Computed values

According to DFT-LDA, perovskite SrHfO3 with 2 Er for Hf and 1 O vacancy in 8 formula units (lowest arrangement found, stress-free, space group Pm, pseudocubic axes a ≤ b ≤ c) (remark: the same calculation in PBEsol on the r2SCAN+rVV10 structure missed its lab check) has a high-frequency dielectric constant along a of 4.38, a bb component of the electronic dielectric tensor of 4.34 and an ε_∞ along c of 4.33.

At the DFT-LDA level, rutile-phase TiO₂ doped substitutionally with 1 Gd in place of Ti and interstitially with 1 H per 16 formula units (lowest arrangement found, stress-free, space group P1, the ideal rutile cell's axes a ≤ b) (remark: the same calculation in PBEsol on the r2SCAN+rVV10 structure missed its lab check; the rutile cell can't hold a distortion that may lower it) shows a high-frequency dielectric constant along a of 6.96, a bb component of the electronic dielectric tensor of 6.96 and an ε_∞ along c of 8.11.

At the PBEsol on r2SCAN+rVV10 geometries level, rutile TiO2 with 1 In for Ti and 1 Ta for Ti in 16 formula units (lowest arrangement found, stress-free, space group Cm, the ideal rutile cell's axes a ≤ b) (remark: this method missed its lab check; the rutile cell can't hold a distortion that may lower it) shows a high-frequency dielectric constant along a of 6.97, a bb component of the electronic dielectric tensor of 6.97 and an ε_∞ along c of 8.25.

At the PBEsol on r2SCAN+rVV10 geometries level, (Bi, Li) co-doped CaTiO₃ perovskite (1 Bi and 1 Li on Ca sites per 8 f.u.) (lowest arrangement found, stress-free, space group Pm, pseudocubic axes a ≤ b ≤ c) (remark: this method missed its lab check) shows a high-frequency dielectric constant along a of 6.38, a bb component of the electronic dielectric tensor of 6.33 and an ε_∞ along c of 6.11.

According to GGA-PBEsol, P-doped rutile TiO₂ (4 P on Ti sites and 1 Ti vacancy per 12 formula units) (lowest arrangement found, stress-free, space group C2, the ideal rutile cell's axes a ≤ b) (remark: the same calculation in PBEsol on the r2SCAN+rVV10 structure missed its lab check; the rutile cell is partly reconstructed) has a high-frequency dielectric constant along a of 4.84, a bb component of the electronic dielectric tensor of 5.04 and an ε_∞ along c of 4.78.